DFT results

## V₄Os₃Co [P4/mmm, #123]
SevenNet-0 (machine-learned potential) results
lowest zone-center optical phonon frequency (negative if imaginary): 55.26 1/cm

## BaBi₂Sc₂Se₇ [R32, #155]
SevenNet-l3i5 (machine-learned potential) results
lowest zone-center optical phonon frequency (negative if imaginary): -39.17 1/cm

## NbAgSi2 [P4/nmm]
HSE03+SOC results
lowest zone-center optical phonon frequency (negative if imaginary): 11.89 1/cm

## Sc₃TiSn₂N₂ [P3m1, #156]
DFT-HSE06 results
lowest zone-center optical phonon frequency (negative if imaginary): 66.50 1/cm

## CoPtRh₃Al₃ [P4mm, #99]
DFT-PBEsol results
lowest zone-center optical phonon frequency (negative if imaginary): 82.09 1/cm

## CuSiBiS [R3m, #160]
DFT-PBEsol results
lowest zone-center optical phonon frequency (negative if imaginary): 44.97 1/cm
strong-absorption edge at α = 10 × 10⁴ cm⁻¹: 1.369 eV
reflectance R at λ = 589 nm: 42.03 %
real refractive index (589 nm): 4.140
optical extinction coefficient at a wavelength of 589 nm: 1.466
real refractive index (193 nm): 1.516

## In₅Sn₃ [P4/mmm, #123]
DFT-PBEsol results
lowest zone-center optical phonon frequency (negative if imaginary): 26.66 1/cm

## Cd₅BeS₃Se₃ [P3m1, #156]
PET-MAD-S 1.6 (machine-learned potential) results
lowest zone-center optical phonon frequency (negative if imaginary): 23.55 1/cm

## Co₅Al₃ [Cmmm, #65]
SevenNet-l3i5 (machine-learned potential) results
lowest zone-center optical phonon frequency (negative if imaginary): 129.4 1/cm

## Cd2Al2Te4Se [P-3m1]
PET-OMat-S+D3(BJ) (machine-learned potential) results
lowest zone-center optical phonon frequency (negative if imaginary): 20.05 1/cm

## C₁₄H₁₀N₂ [P2₁/c, #14], at 0.5 GPa
r2SCAN+D3(BJ) results
lowest zone-center optical phonon frequency (negative if imaginary): 58.49 1/cm

## NaCu2InTiSe4 [P-42m]
PET-OMat-S (machine-learned potential) results
lowest zone-center optical phonon frequency (negative if imaginary): 53.69 1/cm

## AuGaF₅ [P4/n, #85]
rVV10 results
lowest zone-center optical phonon frequency (negative if imaginary): 19.62 1/cm

## Co2Pd2Ni3 [C2/m]
PET-OMat-S (machine-learned potential) results
lowest zone-center optical phonon frequency (negative if imaginary): 110.5 1/cm

## Y2PtZn [P4/mmm]
HISS results
lowest zone-center optical phonon frequency (negative if imaginary): 81.87 1/cm

## Al₃N₂As [I4̄m2, #119], under biaxial strain of +1.5% in the (001) plane
DFT (LDA) results
lowest zone-center optical phonon frequency (negative if imaginary): 135.2 1/cm